Simulation summary

compound & symmetry & method & result \\
\hline
Ti2GeSi & Amm2 & DFT-r2SCAN & unscreened plasma energy ħω_pl 2.6 eV; rms Fermi velocity √⟨v_F²⟩ 0.37 ×10⁶ m/s; logarithmic moment ω$_{ln}$ of the Eliashberg function 25 meV; coupling-weighted RMS phonon energy 30 meV; λ⟨(ħω)²⟩ 140 meV²; phonon energy at 50% of the integrated e-ph coupling strength λ 26 meV \\
YAuSn & P6$_3$mc, No. 186 & PBEsol + SOC & unscreened plasma energy ħω_pl 1.7 eV; rms Fermi velocity √⟨v_F²⟩ 0.40 ×10⁶ m/s; density of states at the Fermi level for both spins 0.16 per eV per atom; electron-phonon coupling strength 0.11; transport electron-phonon coupling constant 0.13; phonon energy at which the cumulative transport electron-phonon coupling reaches half its total 9.8 meV \\
Sc2ZrN3 & Immm & DFT-r2SCAN & ω$_p$ (E ∥ a) 5.7 eV; b-axis plasma energy 5.7 eV; plasma frequency ω$_p$ along c 5.5 eV \\
SrNiIn$_4$ & Cmcm, No. 63 & DFT-r2SCAN & ω$_p$ (E ∥ a) 6.0 eV; b-axis plasma energy 4.0 eV; plasma frequency ω$_p$ along c 4.7 eV \\
YCo$_2$B$_2$ & I4/mmm, No. 139 & DFT-r2SCAN & ω$_p$ (E ∥ a) 3.9 eV; plasma frequency ω$_p$ along c 5.1 eV \\
SrRh2Ge2 & I4/mmm & DFT-r2SCAN & ω$_p$ (E ∥ a) 3.5 eV; plasma frequency ω$_p$ along c 4.9 eV \\
Fe$_8$Ir & I4/mmm, No. 139 & DFT-PBEsol & majority-spin plasma energy 4.4 eV; majority-spin DOS at E$_F$ 0.63 per eV per atom; λ (majority spin) 0.27; electron–phonon transport coupling constant λ$_{tr}$ for majority-spin carriers 0.30; spin-resolved plasma frequency (minority channel) 3.2 eV; minority-spin electronic density of states N_↓(E$_F$) 0.29 per eV per atom \\
In$_3$Se$_2$ & R$\bar{3}$m, No. 166 & DFT-r2SCAN & unscreened plasma energy ħω_pl 3.6 eV; rms Fermi velocity √⟨v_F²⟩ 0.77 ×10⁶ m/s; density of states at the Fermi level for both spins 0.23 per eV per atom; electron-phonon coupling strength 0.48; transport electron-phonon coupling constant 0.48; phonon energy at which the cumulative transport electron-phonon coupling reaches half its total 9.8 meV \\